First-principles data

Formula, Symmetry, Case, Theory, Remark, Defect formation energy [eV]
Nb3Mn8Ir, "P3m1, no. 156", "V_Mn^0 center (site 2 of 4), 36-atom cell, from the pure elements", MACE-MPA-0 (machine-learned potential), -, 1.8
Ga5Al2As2Sb5, P1, "neutral Ga vacancy (site 2 of 5), 28-atom cell, from the pure elements", PET-OMAD-S+D3(BJ) (machine-learned potential), -, 2.4
MnFe6Ga6, "Immm, no. 71", "V_Ga^0 center (10-fold site), 26-atom cell, from the pure elements", r²SCAN, -, 1.5
TaMo3S7Te, "P3m1, no. 156", "V_Mo^0 center (site 3 of 3), 36-atom cell, from the pure elements", PET-OMAD-S (machine-learned potential), doubtful: it includes the strain energy of another functional's geometry, 6.4